[GGA-PBEsol] In2GaAl3P6 (P-4m2), -2% biaxial strain in the (110) plane: mean atomic volume = 21 A^3/atom
[SevenNet-l3i5 (machine-learned potential)] intermetallic Ru2FeSn (Fm-3m): formation enthalpy = 0.0 eV atom⁻¹